| Formula | Case | Theory | Remark | Result |
|---|---|---|---|---|
| dissociation of adsorbed CO2 into adsorbed CO and an adsorbed O atom on Si-terminated MnP-type RhSi(011) (axes b < a < c) | - | optB88-vdW//rev-vdW-DF2 | not checked against measurements | reaction energy with each species adsorbed separately 0.31 eV |
| Ta(HBr)(NH)Br* → Ta(NH)Br* + HBr* on TaN(10-11) (ε phase, N-term.) | - | optB88-vdW//rev-vdW-DF2 | this method puts whole depositions too far uphill | reaction energy with each species adsorbed separately -0.42 eV |
| bare TiN(100) | reaction imidazole → N2C3H3* + H* (by N-H scission, with the H going to the surface's N), 1.16 nm² cell | RPBE//r2SCAN+rVV10 | not checked against measurements | energy change of reaction from isolated reactants to adsorbed products 0.51 eV |
| reaction Ru(EtCp)2* → Ru(EtCp)* + (EtCp)* on Ru/Si-terminated CsCl-type RuSi(110) | - | RPBE//rev-vdW-DF2 | this method puts whole depositions too far uphill | reaction energy with each species adsorbed separately 0.08 eV |
| Si2H6* → SiH3SiH2* + H* on Ir(111) already carrying 13.6 × 10¹⁴ F adatoms/cm² | 1.03 nm² cell | rev-vdW-DF2 | not checked against measurements; an adsorbed state may be short-lived; it may split as it lands | reaction energy with each species adsorbed separately -0.14 eV |
| AlHF* dissociation to AlF* + H* on the RhAl(110) surface exposing both Al and Rh | - | RPBE//rev-vdW-DF2 | this method puts whole depositions too far uphill; a bond is so stretched that an adsorbate may be little more than its pieces | reaction energy with each species adsorbed separately -0.13 eV |
| surface reaction CHCCH_ads → CHC_ads + CH_ads over Rh(211) | - | rev-vdW-DF2 | not checked against measurements | reaction energy with each species adsorbed separately -0.67 eV |
| reaction MoH2(Cp)* → MoH(Cp)* + H* on Si-terminated tetragonal MoSi2(112) | - | rev-vdW-DF2 | this method puts whole depositions too far uphill | reaction energy with each species adsorbed separately -0.96 eV |
| splitting of surface-bound AlBr into adsorbed aluminum and bromine atoms on Mo(110) | - | optB88-vdW//rev-vdW-DF2 | this method puts whole depositions too far uphill | reaction energy with each species adsorbed separately -0.49 eV |
| disordered RuO2 on Ru(0001) with an OH density of 3.8 nm⁻² (ruthenium native-oxide model) | reaction O-H* + Ru(EtCp)2 → O-Ru(EtCp)* + EtCpH (Ru(EtCp)2 = bis(ethylcyclopentadienyl)ruthenium) at a full inhibitor layer of (dimethylamino)trimethylsilane (bound by SiMe3(NMe2) + H* → SiC3H9* + C2H7N; 2.5 per nm²), less one molecule per cell,, 1.57 nm² cell | rev-vdW-DF2//r2SCAN+rVV10 | not checked against measurements; its electronic state is in doubt; one patch of a glass that a learned potential made | energy change of reaction from isolated reactants to adsorbed products 1.16 eV |
| hydroxylated monoclinic ZrO2(-111) with 4.5 bridging OH nm⁻² | reaction MoCp2H2 → MoH(C5H5)2* + H* (MoCp2H2 = bis(cyclopentadienyl)dihydridomolybdenum), 1.33 nm² cell | rev-vdW-DF2//r2SCAN+rVV10 | not checked against measurements | reaction energy from the separated reactants to the adsorbed products, with the surface annealed 0.07 eV |
| decomposition of the PF adsorbate to F and P adatoms on mixed Al/Ir-terminated IrAl(110) | - | rev-vdW-DF2 | not checked against measurements; an adsorbate has partly split | reaction energy with each species adsorbed separately 0.06 eV |
| SiHI2* → SiI2* + H* on the Si-terminated tetragonal WSi2(112) surface | - | optB88-vdW//rev-vdW-DF2 | not checked against measurements; a pose with a barely broken bond is lower | reaction energy with each species adsorbed separately -0.34 eV |
| reaction Ti(cyclo[CCHCHCHCHCH])(C6H6)* → Ti(C6H6)* + cyclo[CCHCHCHCHCH]* on Al-terminated γ-TiAl(110) | - | r2SCAN+rVV10//rev-vdW-DF2 | this method puts whole depositions too far uphill; the energy of spin polarization is rev-vdW-DF2's; the slab's lower magnetic state isn't used | reaction energy with each species adsorbed separately -0.13 eV |
| surface reaction CH3CH2C* → CH3CHC* + H* on the Si-terminated IrSi(011) surface (axes b < a < c) | - | rev-vdW-DF2 | not checked against measurements | reaction energy with each species adsorbed separately -0.11 eV |
| the reaction Al(C2H5)Cl* → Al(C2H5)* + Cl* on Al/Ni-terminated NiAl(110) | - | r2SCAN+rVV10//rev-vdW-DF2 | this method puts whole depositions too far uphill | reaction energy with each species adsorbed separately 0.35 eV |
| reaction MoH(NH3)Cp2* → MoHCp2* + NH3* on Mo/N-terminated β-Mo2N(001) | - | optB88-vdW//rev-vdW-DF2 | this method puts whole depositions too far uphill; the program warned about an electronic state | reaction energy with each species adsorbed separately -0.67 eV |
| β-Si3N4(0001) with 6.0 NH2 and 6.0 NH per nm² | reaction N-H* + N-SiH(NMe2)2* → (N)2SiH(NMe2)* + HNMe2 (later ligand exchange; following N-H* + SiH(NMe2)3 → N-SiH(NMe2)2* + HNMe2; the grafted Si is bonded to one NH of the surface), 1.50 nm² cell | rev-vdW-DF2//r2SCAN+rVV10 | not checked against measurements; may be largely strain | reaction energy with products at infinite separation 1.29 eV; ΔE_r to the adsorbed product state, prior to desorption 1.03 eV; energy cost of desorbing the gaseous product from the surface 0.26 eV |
| the reaction Ti(CH3NCH2)(N(CH3)2)3* → Ti(N(CH3)2)3* + CH3NCH2* on Si-terminated TiSi(210) (axes b < c < a) | - | r2SCAN+rVV10//rev-vdW-DF2 | this method puts whole depositions too far uphill | reaction energy with each species adsorbed separately -0.81 eV |
| the reaction Al(N(CH3)2)3Br* → Al(N(CH3)2)3* + Br* on Al-terminated Al3Ti(110) | - | optB88-vdW//rev-vdW-DF2 | this method puts whole depositions too far uphill | reaction energy with each species adsorbed separately -0.20 eV |
| dissociation of adsorbed SiCl2F into SiCl2* and F* on Si-terminated C54 TiSi2(111) | - | r2SCAN+rVV10//rev-vdW-DF2 | not checked against measurements | reaction energy with each species adsorbed separately 0.39 eV |
| surface decomposition of SiCl2I2* to SiCl2I* + I* on the Si termination of NiSi2(111) | - | RPBE//rev-vdW-DF2 | not checked against measurements | reaction energy with each species adsorbed separately -1.07 eV |
| amorphous HfO2 with 6.7 OH per nm² | reaction O-H* + HfCp2Me2 → O-Hf(C5H5)Me2* + CpH (HfCp2Me2 = bis(cyclopentadienyl)dimethylhafnium) at a full inhibitor layer of butanethiol (bound by BuSH + OH* → C4H9S* + H2O; 3.3 per nm²), 1.19 nm² cell | r2SCAN+rVV10 | not checked against measurements; a surface atom is drawn up, over an unknown barrier; one patch of a glass that a learned potential made; the separated products may be too high | ΔE_rxn (separated reactants → separated products) 1.01 eV |
| step NH3* + Cl* → NH2* + HCl* on the Al-terminated (001) facet of the θ phase of CuAl2 | - | rev-vdW-DF2 | not checked against measurements | reaction energy with each species adsorbed separately 1.05 eV |